First-principles data

pristine surface of amorphous InGaZnO4, W atom (bonded to 6 F, and to O of the surface) of intact adsorbed WF6, surface coverage 0.86 nm⁻²
functional: r²SCAN ΔSCF on r²SCAN+rVV10 geometries
remark: its lab check passed, but had no case like this; one small patch, and a learned potential made the glass; partly dissociated, with a bond stretched by over 18%; its calibration, in a metal, may not carry over; a bond of the surface opens; less sure, as electrons probably drifted into a level that the hole pulls down; functionals disagree widely; less sure for a transition metal in a compound
W 4f7/2 XPS peak position on a binding-energy scale zeroed at the adsorbate-free surface's vacuum level and calibrated with one measured line: 43.42 eV

a-SiO2 with OH coverage of 4.1 nm⁻², N atom (in C11H24HfN3; bonded to H, 2 C and Hf; donating an H bond to O) of reacted HfCp(NMe2)3 (turned into C11H24HfN3 (with H from the slab, on O)), surface coverage 0.69 nm⁻²
functional: HSE06 ΔSCF on r²SCAN+rVV10 geometries
remark: its lab check passed, but had no case like this; one small patch, and a learned potential made the glass; the surface is metastable, as it has a lower form; other products may be lower
N 1s XPS peak position on a binding-energy scale zeroed at the adsorbate-free surface's vacuum level and calibrated with one measured line: 405.11 eV